Simulation summary

With PET-OMat-S+D3(BJ) (machine-learned potential), we obtain for Cu on the Zn site (site 4 of 4) in Mg4S5Se3Zn4 (space group P3m1) (1 out of 12) a substitution energy of 1.52 eV. With r2SCAN+SOC, we obtain for Hg on the Au site in Au3In4 (space group I-43d) (1 out of 12) (remark: doubtful: it includes the strain energy of another functional's geometry) a substitution energy of 0.47 eV. Calculations on Zr on the Ta site (next to 8 Co and 4 Ru) in Co3Ru3Ta2 (space group P-4m2) (1 out of 8) with r²SCAN yield a substitution energy of 0.34 eV. Calculations on Co on the Sn site in cubic barium stannate (1 out of 8) with MS0 (remark: doubtful: it includes the strain energy of another functional's geometry) yield a substitution energy of 3.42 eV. Calculations on Fe on the Ni site (next to 1 Ge and 11 Ni) in GeNi8 (space group I4/mmm) (1 out of 24) with r2SCAN+rVV10 (remark: doubtful: it includes the strain energy of another functional's geometry) yield a substitution energy of -0.21 eV. Calculations on Ag on the Ti site in NiSb2Ti3Zr3 (space group P31m) (1 out of 9) with DFT-LDA (remark: doubtful: it includes the strain energy of another functional's geometry) yield a substitution energy of 0.43 eV. With r2SCAN+rVV10, we obtain for As on the Si site in Mn2SiW (space group P4/mmm) (1 out of 8) (remark: doubtful) a substitution energy of 1.40 eV. With PET-OMat-S (machine-learned potential), we obtain for Y on the Sc site (site 2 of 3) in B-type scandium oxide (space group C2/m) (1 out of 18) a substitution energy of -0.07 eV.